Computed values

formula & space group & method & energy below which phonons contribute half of the electrical resistivity at 77 K [meV] \\
\hline
orthorhombic WB & - & DFT-r2SCAN & 17 \\
La$_2$Y$_2$Rh$_3$ & I2$_1$3, #199 & DFT-r2SCAN & 5.9 \\
CaNiGe$_2$ & Cmcm, #63 & DFT-r2SCAN & 11 \\
ScGe$_2$ & I4$_1$/amd, #141 & DFT-r2SCAN & 15 \\
VWMo & I4mm, #107 & PBEsol+SOC & 20 \\
HfTa$_3$C$_4$ & Pm$\bar{3}$m, #221 & PBEsol+SOC & 14 \\
Nb$_5$N$_6$ & P6$_3$/mcm, #193 & DFT-r2SCAN & 18 \\
Zr$_2$IrSi$_2$ & P4/mbm, #127 & PBEsol+SOC & 15 \\
LaBiS & P4/nmm, #129 & PBEsol+SOC & 11 \\
La7Ni16 & I-42m & DFT-r2SCAN & 9.2 \\
Sc$_3$GeN & Cmcm, #63 & DFT-r2SCAN & 13 \\
Rh$_7$Zn$_5$B$_3$ & Pmma, #51 & DFT-PBEsol & 15 \\
NiAs-type RhTe & - & DFT-r2SCAN & 10 \\
HfZn$_2$Sn & P4/mmm, #123 & DFT-r2SCAN & 12 \\
Pd$_6$ScO$_8$ & Fm$\bar{3}$m, #225 & DFT-r2SCAN & 9.3 \\
eta-AuSn4 & Ccce & PBEsol+SOC & 6.2 \\
Au$_4$Al$_3$ & I4/mmm, #139 & PBEsol+SOC & 4.5 \\
Ba$_2$TaO$_4$ & I4/mmm, #139 & DFT-r2SCAN & 13 \\
Rh$_2$Si & Pnma, #62 & DFT-r2SCAN & 15 \\
Ca$_2$PdPt$_2$ & Immm, #71 & PBEsol+SOC & 10 \\
NiCuSb$_2$ & P$\bar{3}$m1, #164 & DFT-r2SCAN & 12 \\
SrNiSn$_3$ & I4mm, #107 & PBEsol+SOC & 10 \\
ZrPtAl & P-62m & DFT-r2SCAN & 11 \\
NiRu$_3$Al$_4$ & Pmmm, #47 & DFT-r2SCAN & 19 \\
NdRh2P2 & #129 & DFT-r2SCAN & 14 \\
Sc5Bi4Se & I4/mmm & PBEsol+SOC & 8.7 \\
Ti$_3$O$_2$ & R$\bar{3}$c, #167 & DFT-r2SCAN & 21 \\
NiCu$_3$ & Pm$\bar{3}$m, #221 & DFT-r2SCAN & 18 \\
In$_4$Sb$_3$Se & I$\bar{4}$2m, #121 & DFT-r2SCAN & 4.7 \\
TaNb$_2$Mo$_3$ & P4/mmm, #123 & DFT-r2SCAN & 20 \\
ErZnGa & P6$_3$mc, #186 & DFT-r2SCAN & 15 \\
Hf$_2$Ag & I4/mmm, #139 & PBEsol+SOC & 11 \\